Y3Zn2Si in P4/mmm, tetragonal, on the lattice of Y3Zn2Ga; GAM; N(E) within ~0.2 eV of EF 0.768 states/eV per atom
Fe2CoZn in P4mm, tetragonal; PET-OMat-S (machine-learned potential) (remark: doubtful: it relaxed to a cell whose proportions differ from the given one's by over 8%); frequency of the lowest Γ-point optical mode (negative values denote imaginary frequencies) 169.2 cm⁻¹
Mg3SeO2 in Cmc2_1, orthorhombic; r2SCAN meta-GGA; direction-averaged hole mass mh (harmonic mean) 1.834 mₑ; maximum zone-centre phonon frequency ω_max of the modelled cell 554.2 cm⁻¹
SrMgCdN2 in I4mm, tetragonal; DFT-LDA; N(E) within ~0.2 eV of EF 0.060 states/eV per atom
Y2CoSn3 in Cm, monoclinic; r²SCAN+rVV10; N(E) within ~0.2 eV of EF 0.548 states/eV per atom
MnNiGa in P6_3/mmc, hexagonal; PET-OMat-S (machine-learned potential) (remark: without LO-TO splitting); top zone-centre optical mode 278 cm⁻¹
RbLi2P in R-3m, rhombohedral; WC; B0 23 GPa
half-Heusler ZrPdGe; DFT (PBEsol); frequency of the lowest Γ-point optical mode (negative values denote imaginary frequencies) 188.8 cm⁻¹; Δn (ne − no) 0.000
TiMo2GaC2 in P6_3/mmc, hexagonal; DFT (PBEsol) (remark: without LO-TO splitting); top zone-centre optical mode 730 cm⁻¹
Hf2RuAl3 in R-3m, rhombohedral; DFT (PBEsol); enthalpy of formation -0.56 eV per atom
magnesium selenide in R3m, rhombohedral; DFT (PBEsol); volume 26.1 Å3/atom
LiIBr2 in P6_3/mmc, hexagonal; r2SCAN meta-GGA; volume 31.5 Å3/atom